Relaxed structures from a DFT study of interstitial H near the interface of amorphous Al2O3 on monolayer MoS2

They can include metastable forms and reference structures, such as a clean host or a free molecule. Learned potentials proposed many of the starting structures, and made any amorphous part.

A periodic cell (Al60H9Mo16O94S32, net moment 1 μB), relaxed in r2SCAN+rVV10:
211
Lattice="12.6898 0 0 0 10.9897 0 0 0 19.6064" pbc="T T T"
S 9.757 7.233 1.448
S 3.459 1.727 1.506
S 6.619 1.717 1.488
S 9.793 1.703 1.491
S 11.385 4.437 1.456
S 1.852 4.476 1.547
S 5.024 4.466 1.495
S 8.196 4.461 1.471
S 0.291 7.217 1.521
S 3.445 7.205 1.511
S 6.603 7.216 1.488
S 1.883 9.95 1.535
S 5.038 9.958 1.5
S 8.205 9.958 1.492
S 11.368 9.956 1.521
S 0.257 1.736 1.572
Mo 8.201 0.799 3.047
Mo 6.618 3.549 3.046
Mo 9.789 3.551 3.028
Mo 8.197 6.297 3.026
Mo 11.332 6.282 2.957
Mo 1.875 0.818 3.065
Mo 5.042 0.803 3.056
Mo 11.369 0.795 3.076
Mo 0.268 3.573 3.098
Mo 3.453 3.554 3.075
Mo 1.878 6.31 3.099
Mo 5.04 6.291 3.06
Mo 0.271 9.047 3.081
Mo 3.473 9.035 3.07
Mo 6.626 9.043 3.055
Mo 9.788 9.045 3.059
S 0.273 1.726 4.637
S 3.468 1.716 4.614
S 6.626 1.722 4.611
S 9.778 1.735 4.601
S 1.868 4.468 4.648
S 5.049 4.46 4.624
S 8.21 4.468 4.59
S 11.349 4.515 4.577
S 3.482 7.21 4.636
S 6.634 7.208 4.609
S 9.798 7.2 4.578
S 1.872 9.967 4.584
S 5.052 9.966 4.623
S 8.206 9.962 4.617
S 11.363 9.961 4.631
S 0.363 7.272 4.753
H 1.17 7.833 5.743
H 2.01 10.612 6.596
H 8.423 6.904 6.773
H 9.118 1.933 7.063
H 3.26 2.313 7.318
O 11.443 3.504 7.329
O 2.288 2.619 7.366
O 2.338 10.881 7.469
O 11.706 6.578 7.713
O 8.574 6.863 7.729
O 10.601 9.133 7.665
O 12.403 0.625 7.841
O 4.76 2.02 7.791
O 9.518 1.631 7.885
O 0.805 8.873 7.866
O 6.686 4.542 8.025
O 3.897 4.77 8.126
Al 12.052 4.884 8.126
O 1.123 5.333 8.082
Al 1.395 1.292 8.237
Al 11.316 2.026 8.188
Al 10.278 7.542 8.206
Al 12.047 9.86 8.233
Al 0.829 7.127 8.35
O 2.78 7.557 8.341
Al 5.294 3.587 8.418
Al 2.241 4.036 8.49
Al 2.59 9.364 8.493
O 4.593 9.869 8.461
Al 7.174 6.056 8.625
O 5.666 7.118 8.607
Al 5.205 0.595 8.709
Al 4.009 6.395 8.789
O 6.877 1.055 9.134
O 0.542 2.748 9.215
Al 8.594 1.39 9.408
Al 5.583 8.709 9.401
O 2.41 1.09 9.679
O 11.617 4.831 9.864
O 10.152 7.226 9.916
O 10.926 1.923 9.951
O 0.292 7.307 10.039
O 12.07 9.89 10.018
O 9.414 0.03 10.183
O 5.3 3.373 10.215
O 2.667 3.744 10.179
O 7.65 6.18 10.331
O 6.948 9.329 10.27
O 2.216 9.639 10.257
O 4.909 0.531 10.522
O 3.748 6.146 10.547
Al 1.652 2.364 10.667
O 8.066 2.559 10.652
Al 11.818 3.281 10.695
Al 11.267 0.277 10.828
Al 11.574 6.402 10.773
Al 6.249 1.91 10.882
O 4.707 8.549 10.923
Al 0.63 8.851 10.936
Al 3.178 0.136 10.975
Al 4.037 4.433 11.132
Al 8.289 10.094 11.115
Al 8.98 7.146 11.338
O 0.213 0.9 11.404
Al 3.475 7.54 11.665
Al 6.883 5.601 11.803
Al 5.683 9.935 11.78
O 0.532 3.233 11.853
O 9.223 8.83 11.879
O 7.107 0.167 12.021
O 10.599 3.534 12.046
Al 8.883 3.117 12.08
O 10.284 6.227 12.12
O 2.658 1.659 12.162
O 1.817 7.928 12.165
O 5.363 4.954 12.31
O 12.616 5.698 12.269
O 12.107 8.422 12.342
O 3.961 10.34 12.449
O 10.688 10.834 12.519
O 5.916 2.271 12.649
O 7.753 4.309 12.703
O 2.917 4.374 12.662
O 7.783 6.792 12.758
Al 0.799 1.53 12.933
Al 1.047 4.425 13.112
Al 10.989 4.939 13.115
Al 10.61 9.119 13.064
O 8.866 1.802 13.224
Al 0.513 7.166 13.156
O 6.258 9.012 13.221
O 4.062 7.118 13.347
Al 7.13 1.241 13.647
Al 3.253 2.698 13.641
Al 10.364 1.052 13.73
Al 6.131 3.811 13.714
O 1.46 0.024 13.815
Al 3.198 10.813 13.902
Al 3.432 5.585 14.044
O 12.047 1.547 14.102
Al 8.154 5.73 14.128
O 1.522 2.85 14.156
O 1.603 5.872 14.167
Al 4.962 8.382 14.201
O 12.226 4.344 14.327
O 9.684 4.804 14.334
O 4.38 3.878 14.513
O 9.512 8.645 14.499
O 3.787 1.286 14.689
O 12.144 7.149 14.687
O 6.923 2.612 14.848
O 6.602 5.249 14.829
Al 7.539 9.135 14.788
O 6.996 10.899 14.832
O 11.756 9.747 14.925
O 3.706 9.483 14.964
Al 0.304 10.946 15.123
O 9.821 0.43 15.237
Al 12.639 2.83 15.405
O 6.077 8.235 15.535
Al 0.106 5.642 15.686
O 8.508 6.571 15.744
O 3.691 5.866 15.842
Al 10.172 7.13 15.788
Al 12.588 8.373 16.013
Al 9.96 4.346 16.059
Al 10.08 9.8 16.055
O 10.852 2.817 16.248
O 1.191 9.629 16.234
O 0.552 1.293 16.276
Al 4.466 4.328 16.284
Al 4.13 1.43 16.441
O 11.058 5.674 16.423
O 0.725 4.115 16.5
Al 2.928 9.521 16.543
O 8.296 9.618 16.461
Al 7.073 2.75 16.615
Al 7.145 5.508 16.618
O 1.018 7.001 16.644
Al 7.117 0.016 16.677
Al 9.899 1.396 16.705
O 3.401 3.004 16.849
O 8.389 4.13 16.805
O 10.948 8.35 16.797
O 5.785 1.312 16.913
O 5.958 4.085 17.077
Al 2.69 6.614 17.143
O 3.056 0.195 17.238
O 8.211 1.437 17.171
Al 5.625 8.073 17.227
O 3.69 8.138 17.358
O 10.621 10.987 17.502
Al 2.014 3.816 17.645
Al 1.401 0.78 17.705
O 6.376 6.643 17.709
O 6 9.784 17.726
H 11.399 10.862 18.08
O 2.68 5.28 18.231
H 5.485 10.223 18.413
O 1.554 2.357 18.582
O 0.356 10.835 18.707
H 0.553 9.958 19.038
H 0.992 2.371 19.381

A periodic cell (Al60H9Mo16O94S32, charge +1), relaxed in r2SCAN+rVV10:
211
Lattice="12.6898 0 0 0 10.9897 0 0 0 19.6064" pbc="T T T"
S 3.562 1.527 1.517
S 6.733 1.526 1.507
S 9.904 1.525 1.512
S 1.974 4.273 1.538
S 5.143 4.269 1.513
S 8.315 4.272 1.504
S 11.5 4.272 1.501
S 0.395 7.02 1.487
S 3.574 7.012 1.503
S 6.732 7.016 1.514
S 9.895 7.028 1.501
S 1.992 9.762 1.516
S 5.152 9.761 1.512
S 8.315 9.766 1.508
S 11.465 9.772 1.518
S 0.369 1.542 1.582
Mo 11.492 6.112 3.045
Mo 0.378 8.848 3.046
Mo 1.978 0.609 3.076
Mo 5.152 0.606 3.067
Mo 8.315 0.608 3.067
Mo 11.48 0.607 3.085
Mo 0.385 3.379 3.103
Mo 3.563 3.357 3.084
Mo 6.733 3.356 3.07
Mo 9.907 3.366 3.061
Mo 1.982 6.112 3.061
Mo 5.15 6.097 3.074
Mo 8.319 6.101 3.064
Mo 3.572 8.836 3.066
Mo 6.739 8.849 3.072
Mo 9.897 8.854 3.073
S 0.386 1.529 4.645
S 3.57 1.51 4.622
S 6.734 1.524 4.628
S 9.896 1.537 4.624
S 1.981 4.298 4.64
S 5.152 4.267 4.637
S 8.322 4.271 4.627
S 11.479 4.308 4.608
S 0.388 7.022 4.608
S 3.565 7.013 4.63
S 6.738 7.016 4.629
S 9.909 7.02 4.615
S 1.965 9.739 4.595
S 5.15 9.765 4.627
S 8.317 9.77 4.634
S 11.491 9.761 4.625
H 2.929 0.023 6.748
H 8.337 6.881 6.769
H 0.823 9.101 6.763
H 9.215 2.103 7.149
H 3.282 2.319 7.29
O 2.296 2.578 7.308
O 11.343 3.578 7.348
O 2.312 10.765 7.45
O 11.618 6.637 7.705
O 8.496 6.863 7.725
O 0.522 8.886 7.66
O 10.402 9.195 7.691
O 12.366 0.648 7.834
O 4.749 2.013 7.777
O 9.57 1.701 7.949
O 6.621 4.553 8.026
O 1.054 5.365 8.042
O 3.81 4.791 8.093
Al 11.966 4.953 8.12
Al 1.388 1.266 8.185
Al 10.168 7.577 8.202
Al 11.818 9.963 8.237
Al 11.395 2.129 8.265
Al 0.746 7.141 8.28
O 2.688 7.66 8.272
Al 5.219 3.614 8.401
Al 2.14 4.015 8.442
O 4.67 9.889 8.458
Al 7.108 6.061 8.63
O 5.595 7.133 8.59
Al 2.867 9.436 8.576
Al 5.258 0.64 8.732
Al 3.912 6.43 8.736
O 0.529 2.76 9.07
O 6.892 1.112 9.16
Al 8.599 1.474 9.432
Al 5.643 8.695 9.428
O 2.377 1.126 9.651
O 11.574 4.925 9.869
O 10.086 7.298 9.919
O 10.965 2.012 10.031
O 0.248 7.416 9.957
O 12.042 9.953 9.988
O 2.571 3.776 10.143
O 9.42 0.117 10.21
O 5.218 3.393 10.195
O 2.219 9.689 10.215
O 7.583 6.248 10.332
O 6.973 9.367 10.283
O 4.891 0.567 10.515
O 3.662 6.2 10.496
Al 1.547 2.383 10.619
O 8.038 2.644 10.666
Al 11.678 3.439 10.791
Al 11.531 6.523 10.777
Al 11.272 0.342 10.856
Al 6.226 1.98 10.891
O 4.693 8.591 10.903
Al 0.618 8.918 10.911
Al 3.149 0.24 10.992
Al 3.952 4.473 11.094
Al 8.289 10.173 11.139
O 0.262 0.901 11.386
Al 8.926 7.237 11.358
Al 3.45 7.58 11.647
O 0.449 3.272 11.82
Al 6.818 5.676 11.808
Al 5.649 9.999 11.786
O 9.209 8.91 11.916
O 7.074 0.23 12.021
O 2.623 1.725 12.137
Al 8.805 3.199 12.123
O 10.499 3.664 12.099
O 10.248 6.341 12.133
O 1.789 7.987 12.121
O 12.577 5.763 12.234
O 5.293 5.01 12.267
O 12.082 8.469 12.296
O 3.917 10.396 12.435
O 10.684 10.899 12.526
O 5.877 2.333 12.645
O 2.858 4.423 12.629
O 7.677 4.388 12.726
O 7.722 6.868 12.76
Al 0.771 1.577 12.928
Al 0.994 4.478 13.085
Al 0.496 7.219 13.133
Al 10.617 9.181 13.111
O 8.82 1.862 13.237
Al 10.927 5.07 13.152
O 6.203 9.075 13.225
O 4.024 7.167 13.326
Al 3.206 2.756 13.62
Al 10.319 1.109 13.735
Al 7.079 1.302 13.66
Al 6.069 3.877 13.714
O 1.426 0.082 13.812
Al 3.162 10.864 13.899
Al 3.384 5.635 14.025
O 12.002 1.614 14.076
O 1.469 2.909 14.126
Al 8.071 5.819 14.149
O 1.566 5.929 14.128
Al 4.912 8.427 14.202
O 12.174 4.415 14.311
O 9.614 4.918 14.352
O 4.319 3.943 14.494
O 9.461 8.686 14.522
O 12.115 7.198 14.649
O 3.748 1.345 14.669
O 6.865 2.679 14.848
O 6.518 5.323 14.832
Al 7.484 9.193 14.801
O 11.709 9.782 14.85
O 6.948 10.958 14.837
O 3.648 9.525 14.95
Al 0.252 10.988 15.105
O 9.785 0.479 15.238
Al 12.579 2.885 15.39
O 6.022 8.295 15.541
Al 0.044 5.697 15.679
O 3.631 5.926 15.825
O 8.411 6.649 15.775
Al 10.073 7.201 15.817
Al 12.536 8.411 15.98
Al 9.893 4.415 16.066
Al 10.017 9.857 16.064
O 10.786 2.882 16.223
O 1.123 9.677 16.209
O 0.481 1.338 16.26
Al 4.399 4.388 16.276
Al 4.075 1.487 16.429
O 10.992 5.749 16.416
O 0.662 4.166 16.484
Al 2.863 9.571 16.528
O 8.241 9.681 16.473
Al 7.013 2.811 16.617
Al 7.062 5.569 16.635
O 0.96 7.049 16.627
Al 7.058 0.078 16.685
Al 9.848 1.457 16.703
O 3.334 3.058 16.825
O 8.32 4.197 16.807
O 10.909 8.418 16.781
O 5.729 1.374 16.91
O 5.889 4.141 17.074
Al 2.631 6.664 17.132
O 2.994 0.247 17.206
O 8.159 1.499 17.163
Al 5.553 8.135 17.233
O 3.62 8.194 17.351
O 10.582 0.057 17.494
Al 1.949 3.863 17.634
Al 1.339 0.821 17.688
O 6.286 6.699 17.724
O 5.934 9.847 17.721
H 11.341 10.908 18.092
O 2.617 5.327 18.215
H 5.426 10.285 18.414
O 1.49 2.397 18.563
O 0.343 10.847 18.712
H 0.527 9.94 18.961
H 0.996 2.398 19.402

A periodic cell (Al60H9Mo16O94S32, charge +1), relaxed in r2SCAN+rVV10:
211
Lattice="12.6898 0 0 0 10.9897 0 0 0 19.6064" pbc="T T T"
S 0.243 1.719 1.545
S 3.445 1.705 1.487
S 6.603 1.705 1.474
S 9.775 1.704 1.477
S 1.841 4.449 1.508
S 11.372 4.45 1.468
S 5.014 4.451 1.481
S 8.184 4.452 1.466
S 0.271 7.201 1.464
S 3.443 7.191 1.485
S 6.597 7.197 1.483
S 9.767 7.208 1.464
S 1.877 9.935 1.505
S 5.023 9.939 1.488
S 8.186 9.945 1.474
S 11.346 9.95 1.483
Mo 1.858 0.793 3.044
Mo 5.026 0.786 3.041
Mo 8.186 0.788 3.031
Mo 11.354 0.784 3.049
Mo 6.605 3.535 3.036
Mo 9.775 3.547 3.026
Mo 1.852 6.285 3.04
Mo 5.021 6.274 3.048
Mo 8.188 6.279 3.026
Mo 11.362 6.289 3.008
Mo 0.248 9.031 3.027
Mo 6.612 9.028 3.044
Mo 9.773 9.038 3.036
Mo 3.437 3.534 3.051
Mo 0.256 3.554 3.072
Mo 3.451 9.014 3.053
S 0.26 1.705 4.612
S 3.447 1.696 4.594
S 6.609 1.705 4.597
S 9.766 1.717 4.583
S 5.026 4.442 4.607
S 1.853 4.464 4.614
S 8.192 4.452 4.591
S 11.346 4.482 4.577
S 0.253 7.201 4.582
S 3.437 7.186 4.611
S 6.614 7.194 4.6
S 9.775 7.203 4.573
S 1.839 9.932 4.565
S 5.03 9.947 4.606
S 11.361 9.945 4.596
S 8.194 9.951 4.6
H 11.466 6.52 6.582
H 2.039 10.629 6.569
H 8.228 7.174 6.818
H 9.086 1.815 7.02
H 3.267 2.37 7.272
O 2.296 2.67 7.331
O 11.479 3.436 7.291
O 2.361 10.919 7.439
O 11.292 6.339 7.518
O 10.707 9.07 7.616
O 8.453 7.029 7.749
O 12.438 0.61 7.838
O 4.766 2.054 7.769
O 9.502 1.577 7.856
O 0.898 8.843 7.858
O 6.676 4.584 8.037
O 1.082 5.422 8.039
Al 11.281 1.961 8.131
O 3.892 4.807 8.109
Al 12.066 4.785 8.143
Al 1.415 1.334 8.204
Al 10.138 7.595 8.234
Al 12.131 9.824 8.219
Al 5.292 3.61 8.41
O 2.92 7.607 8.405
Al 2.228 4.074 8.475
Al 1.158 7.182 8.45
Al 2.693 9.448 8.492
O 4.612 9.905 8.455
O 5.707 7.162 8.618
Al 5.216 0.639 8.696
Al 7.171 6.083 8.656
Al 4.11 6.394 8.818
O 6.886 1.069 9.112
O 0.59 2.843 9.174
Al 8.595 1.386 9.402
Al 5.615 8.751 9.407
O 2.423 1.134 9.652
O 11.615 4.857 9.846
O 10.953 1.931 9.902
O 10.169 7.233 9.913
O 0.301 7.314 9.979
O 12.093 9.886 9.998
O 9.432 0.034 10.176
O 5.307 3.391 10.207
O 2.682 3.805 10.161
O 2.236 9.684 10.239
O 7.676 6.192 10.348
O 6.985 9.347 10.273
O 4.919 0.57 10.505
Al 1.68 2.416 10.644
O 8.078 2.562 10.641
O 3.801 6.159 10.557
Al 11.821 3.288 10.679
Al 11.285 0.28 10.805
Al 11.598 6.422 10.787
Al 6.257 1.929 10.881
O 4.729 8.579 10.917
Al 0.655 8.871 10.924
Al 3.193 0.187 10.973
Al 4.061 4.443 11.141
Al 8.319 10.106 11.14
O 0.221 0.928 11.366
Al 8.996 7.161 11.37
Al 3.517 7.554 11.67
O 0.544 3.254 11.826
Al 6.903 5.612 11.82
Al 5.7 9.95 11.796
O 9.261 8.841 11.895
O 7.121 0.177 12.024
O 10.607 3.541 12.024
O 2.671 1.688 12.131
Al 8.89 3.124 12.074
O 10.306 6.229 12.112
O 1.841 7.928 12.118
O 12.643 5.709 12.238
O 5.382 4.964 12.318
O 12.13 8.411 12.303
O 3.981 10.375 12.437
O 10.713 10.844 12.498
O 5.928 2.283 12.646
O 7.768 4.315 12.703
O 2.939 4.377 12.652
O 7.804 6.801 12.775
Al 0.811 1.545 12.902
Al 1.067 4.434 13.097
Al 10.999 4.94 13.11
Al 0.547 7.166 13.137
Al 10.667 9.138 13.098
O 8.879 1.807 13.214
O 6.269 9.016 13.224
O 4.081 7.127 13.346
Al 3.268 2.705 13.636
Al 10.379 1.059 13.713
Al 7.143 1.249 13.65
Al 6.144 3.817 13.721
O 1.475 0.033 13.776
Al 3.212 10.816 13.897
Al 3.456 5.587 14.041
O 12.061 1.558 14.074
O 1.532 2.857 14.132
Al 8.166 5.734 14.144
O 1.629 5.883 14.141
Al 4.98 8.383 14.212
O 12.245 4.356 14.304
O 9.696 4.81 14.329
O 4.392 3.883 14.513
O 9.525 8.642 14.508
O 3.795 1.291 14.68
O 12.175 7.154 14.657
O 6.938 2.618 14.847
O 6.612 5.255 14.833
Al 7.553 9.14 14.794
O 11.773 9.739 14.845
O 7.012 10.903 14.832
O 3.713 9.483 14.952
Al 0.312 10.952 15.082
O 9.845 0.432 15.221
Al 12.651 2.836 15.386
O 6.095 8.241 15.543
Al 0.118 5.65 15.672
O 3.706 5.872 15.836
O 8.516 6.572 15.758
Al 10.17 7.148 15.797
Al 12.609 8.373 15.978
Al 9.971 4.358 16.057
Al 10.085 9.81 16.053
O 0.558 1.292 16.245
O 10.866 2.828 16.228
O 1.193 9.641 16.203
Al 4.475 4.333 16.288
Al 4.14 1.434 16.436
O 11.071 5.691 16.407
O 0.737 4.122 16.478
Al 2.931 9.524 16.531
O 8.31 9.626 16.465
Al 7.086 2.755 16.616
Al 7.151 5.51 16.63
O 1.034 7.009 16.625
Al 7.127 0.022 16.679
Al 9.914 1.407 16.689
O 3.408 3.007 16.843
O 8.401 4.135 16.806
O 10.98 8.372 16.774
O 5.796 1.317 16.908
O 5.968 4.088 17.079
Al 2.702 6.618 17.135
O 3.06 0.197 17.222
O 8.227 1.441 17.161
Al 5.633 8.08 17.235
O 3.696 8.146 17.351
O 10.642 0.008 17.482
Al 2.018 3.819 17.632
Al 1.402 0.779 17.679
O 6.379 6.647 17.717
O 6.011 9.792 17.729
H 11.416 10.875 18.066
O 2.685 5.282 18.22
H 5.489 10.235 18.407
O 1.544 2.356 18.558
O 0.371 10.831 18.697
H 0.532 9.918 18.935
H 0.976 2.37 19.352

A periodic cell (Al60H9Mo16O94S32, charge +1), relaxed in r2SCAN+rVV10:
211
Lattice="12.6898 0 0 0 10.9897 0 0 0 19.6064" pbc="T T T"
S 3.632 1.679 1.523
S 6.795 1.679 1.522
S 9.966 1.676 1.525
S 2.032 4.428 1.534
S 5.212 4.425 1.519
S 8.38 4.427 1.516
S 11.56 4.428 1.511
S 0.456 7.181 1.507
S 3.635 7.169 1.518
S 6.796 7.173 1.526
S 9.958 7.183 1.516
S 2.055 9.914 1.538
S 5.216 9.917 1.534
S 8.379 9.918 1.525
S 11.528 9.917 1.54
S 0.424 1.687 1.594
Mo 2.046 0.768 3.083
Mo 5.214 0.766 3.086
Mo 8.378 0.76 3.08
Mo 11.541 0.753 3.099
Mo 0.445 3.531 3.106
Mo 3.628 3.511 3.083
Mo 6.798 3.511 3.082
Mo 9.972 3.521 3.074
Mo 2.042 6.265 3.075
Mo 5.213 6.25 3.083
Mo 8.383 6.254 3.076
Mo 11.555 6.266 3.059
Mo 0.439 9.003 3.076
Mo 3.636 8.99 3.087
Mo 6.805 9.002 3.09
Mo 9.96 9.006 3.094
S 3.629 1.679 4.633
S 6.799 1.683 4.644
S 9.962 1.692 4.63
S 2.044 4.443 4.644
S 5.213 4.42 4.643
S 8.387 4.425 4.64
S 11.545 4.462 4.622
S 0.448 7.171 4.629
S 3.627 7.161 4.644
S 6.8 7.166 4.642
S 9.973 7.168 4.633
S 2.033 9.908 4.608
S 5.215 9.919 4.645
S 0.448 1.683 4.652
S 8.382 9.924 4.653
S 11.551 9.911 4.652
H 2.204 10.626 6.616
H 8.309 6.9 6.772
H 8.857 1.571 6.984
H 5.303 9.787 7.136
H 3.203 2.276 7.303
O 11.367 3.441 7.25
O 2.241 2.582 7.357
O 2.309 10.796 7.57
O 11.551 6.458 7.728
O 8.487 6.85 7.722
O 10.417 9.093 7.708
O 12.295 0.595 7.826
O 9.37 1.499 7.791
O 4.781 2.075 7.751
O 0.522 8.8 7.83
Al 11.12 1.957 8.037
O 6.677 4.55 7.993
O 3.872 4.844 8.018
O 1.023 5.299 8.022
O 5.313 9.989 8.085
Al 11.968 4.748 8.168
Al 10.16 7.479 8.222
Al 1.267 1.313 8.258
Al 0.565 7.04 8.269
O 2.689 7.609 8.259
Al 11.836 9.859 8.26
Al 5.263 3.653 8.383
Al 2.242 4.086 8.375
O 5.639 7.142 8.511
Al 2.107 9.257 8.485
Al 7.127 6.046 8.637
Al 5.387 0.744 8.678
Al 3.952 6.473 8.714
O 6.946 1.252 9.245
O 0.474 2.76 9.212
Al 5.715 8.697 9.334
Al 8.72 1.53 9.496
O 2.256 1.115 9.696
O 10.672 1.962 9.783
O 11.545 4.706 9.896
O 10.072 7.173 9.931
O 0.158 7.267 9.997
O 11.969 9.919 10.049
O 2.706 3.818 10.054
O 9.335 0.039 10.247
O 5.299 3.44 10.191
O 2.023 9.649 10.207
O 4.819 0.397 10.34
O 6.957 9.327 10.317
O 7.542 6.238 10.351
O 3.747 6.201 10.471
Al 1.698 2.52 10.623
O 8.121 2.7 10.718
Al 11.805 3.07 10.705
O 4.579 8.667 10.663
Al 11.073 0.256 10.848
Al 11.486 6.284 10.762
Al 3.092 0.125 10.877
Al 6.359 2.065 10.894
Al 0.49 8.789 10.94
Al 4.031 4.498 11.093
Al 8.237 10.113 11.209
O 12.488 1.21 11.385
Al 8.937 7.162 11.373
Al 3.43 7.625 11.549
Al 5.587 10.019 11.657
O 0.585 3.333 11.812
Al 6.825 5.662 11.848
O 9.206 8.839 11.924
O 7.02 0.266 11.97
O 2.572 1.677 12.098
O 10.629 3.453 12.114
O 10.2 6.147 12.11
O 1.756 7.92 12.071
Al 8.886 3.203 12.186
O 5.297 5.019 12.334
O 12.554 5.719 12.277
O 3.845 10.335 12.336
O 12.066 8.439 12.378
O 5.856 2.339 12.626
O 2.912 4.372 12.586
O 10.59 10.839 12.57
O 7.692 4.363 12.734
O 7.743 6.841 12.796
Al 0.706 1.632 12.872
Al 1.048 4.477 13.105
Al 10.979 4.92 13.127
Al 0.506 7.168 13.149
O 6.164 9.095 13.091
Al 10.594 9.14 13.142
O 4.048 7.198 13.195
O 8.795 1.832 13.26
Al 7.057 1.275 13.638
Al 3.213 2.733 13.61
O 1.351 0.061 13.692
Al 10.306 1.098 13.749
Al 6.05 3.85 13.759
Al 3.097 10.831 13.795
Al 3.5 5.625 13.924
O 11.995 1.587 14.111
O 1.482 2.885 14.132
Al 8.122 5.733 14.137
O 1.647 5.914 14.09
Al 4.928 8.431 14.107
O 9.643 4.771 14.331
O 12.218 4.387 14.353
O 4.301 3.918 14.525
O 9.466 8.636 14.541
O 3.748 1.275 14.584
O 12.162 7.162 14.69
O 6.836 2.623 14.848
O 6.56 5.279 14.824
Al 7.537 9.155 14.789
O 6.989 10.906 14.802
O 3.64 9.507 14.859
O 11.694 9.763 14.889
Al 0.239 10.987 15.054
O 9.796 0.464 15.265
Al 12.59 2.853 15.41
O 6.052 8.276 15.447
Al 0.029 5.66 15.72
O 3.781 6.037 15.673
O 8.461 6.557 15.765
Al 10.086 7.175 15.853
Al 12.561 8.39 15.986
Al 9.882 4.372 16.075
O 1.155 9.647 16.145
Al 10.052 9.842 16.084
O 0.522 1.302 16.249
Al 4.104 1.425 16.335
O 10.802 2.855 16.269
Al 4.288 4.439 16.393
O 10.988 5.709 16.43
Al 2.893 9.548 16.449
O 0.656 4.136 16.535
O 8.268 9.64 16.473
Al 6.981 2.769 16.615
Al 7.048 5.507 16.608
Al 7.083 0.038 16.66
Al 9.848 1.436 16.73
O 3.316 2.938 16.743
O 1.001 6.994 16.657
O 8.303 4.138 16.81
O 10.936 8.388 16.806
O 5.736 1.312 16.876
Al 2.722 6.661 16.966
O 5.849 4.106 17.051
Al 5.582 8.107 17.144
O 3.039 0.194 17.159
O 8.152 1.464 17.17
O 3.658 8.188 17.285
O 10.586 0.036 17.529
Al 1.993 3.758 17.576
Al 1.4 0.774 17.659
O 6.3 6.679 17.67
O 5.958 9.805 17.674
O 2.96 5.174 17.865
H 11.367 10.898 18.1
H 5.379 10.261 18.295
O 1.556 2.343 18.567
O 0.399 10.818 18.696
H 0.574 9.912 18.954
H 1.013 2.34 19.38
